Calculated properties

| Crystal | System | Method | Remark | Result |
|---|---|---|---|---|
| amorphous Ga-Zn oxide (Ga:Zn = 5:1) | O atom (of a hydroxyl; neighbours Ga at 1.87 Å (which has 5 O), Ga at 1.94 Å (5 O); H at 0.994 Å; 0.99 Å from the defect) at interstitial H (charge +1; as a hydroxyl; nearest metals Ga at 2.4 Å, Ga at 2.4 Å, Ga at 2.6 Å, Zn at 2.7 Å and Zn at 3.1 Å) | LAK on r2SCAN geometries | such values missed their lab check; a learned potential made the glass | NQCC C_Q for ¹⁷O 6.63 MHz; η_Q 0.51 |
| a-InZnO (In:Zn = 2:1) | O atom (bonded to 4 In; 2.78 Å from the defect) at an O vacancy (charge 0; the missing O was bonded to 3 In and 1 Zn; nearest metals In at 1.6 Å, In at 2.1 Å, In at 2.4 Å, Zn at 2.7 Å and In at 3.7 Å) | LAK on r2SCAN geometries | such values missed their lab check; a learned potential made the glass; it may ionize in a larger cell | NQCC C_Q for ¹⁷O 2.83 MHz |
| amorphous InGaZnO_x (In/Ga/Zn molar ratio 3/1/1) | O atom (bonded to 3 In and 1 Ga; 2.61 Å from the defect) at interstitial H (charge -1; as a hydroxyl; nearest metals Zn at 2.3 Å, In at 2.4 Å, In at 2.5 Å, In at 3.0 Å and In at 3.2 Å) | r2SCAN meta-GGA | such values missed their lab check; a learned potential made the glass; it may ionize in a larger cell; metals trap two of the electrons, and in HSE06 such forms are almost never as stable as charge +1 | NQCC C_Q for ¹⁷O 3.53 MHz; η_Q 0.52 |
| amorphous InGaZnO_x (In/Ga/Zn molar ratio 1/4/1) | O atom (bonded to 3 Ga; 2.78 Å from the defect) at interstitial H (charge -1; as H on metal; nearest metals Ga at 1.7 Å, Zn at 1.9 Å, Ga at 2.5 Å, Ga at 2.6 Å and Ga at 3.2 Å) | HSE06 on r2SCAN geometries | such values missed their lab check; a learned potential made the glass; usually not the lowest form at this charge; the sign means little, as η is near 1 | NQCC C_Q for ¹⁷O 4.67 MHz |
| a-GaZnO (Ga:Zn = 1:1) | O atom (bonded to 2 Ga and 1 Zn; 3.38 Å from the defect) at an O vacancy holding one H (charge -1; as H on metal; the missing O was bonded to 1 Ga and 2 Zn; nearest metals Zn at 1.5 Å, Zn at 2.1 Å, Ga at 2.7 Å, Ga at 2.9 Å and Ga at 3.4 Å) | r2SCAN meta-GGA | such values missed their lab check; a learned potential made the glass; metals trap two of the electrons | NQCC C_Q for ¹⁷O 5.01 MHz; η_Q 0.70 |
| a-InGaZnO4 obtained at a quenching rate of 3 K ps⁻¹ | O atom (bonded to 2 Ga and 1 Zn; 3.09 Å from the defect) at an O vacancy with one H 2.2 Å away (charge -1; as H on metal; the missing O was bonded to 2 Ga and 1 Zn; the metals nearest to the vacant site are Ga at 1.6 Å, Ga at 1.6 Å, Zn at 2.1 Å, Ga at 3.2 Å and Zn at 3.4 Å) | HSE06 on r2SCAN geometries | such values missed their lab check; a learned potential made the glass; metals trap two of the electrons, and in HSE06 such forms are almost never as stable as charge +1 | NQCC C_Q for ¹⁷O 5.16 MHz |
| a-InGaO (In:Ga = 1:5) | O atom (bonded to 3 Ga; 2.90 Å from the defect) at an O vacancy (charge +2; the missing O was bonded to 1 In and 2 Ga; nearest metals Ga at 2.5 Å, In at 2.7 Å, In at 3.4 Å, Ga at 3.6 Å and Ga at 3.7 Å) | HSE06 on r2SCAN geometries | such values missed their lab check; a learned potential made the glass; includes a lasting rearrangement of the glass | NQCC C_Q for ¹⁷O 4.54 MHz |
| a-GaZnO (Ga:Zn = 1:5) | O atom (neighbours Ga at 1.89 Å (which has 4 O), Zn at 1.94 Å (4 O), Zn at 2.05 Å (4 O), Zn at 2.16 Å (4 O); 2.61 Å from the defect) at interstitial H (charge -1; as H on metal; nearest metals Zn at 1.7 Å, Zn at 2.0 Å, Zn at 2.4 Å, Zn at 2.5 Å and Zn at 2.9 Å) | r2SCAN meta-GGA | such values missed their lab check; a learned potential made the glass; usually not the lowest form at this charge | NQCC C_Q for ¹⁷O -3.79 MHz; η_Q 0.80 |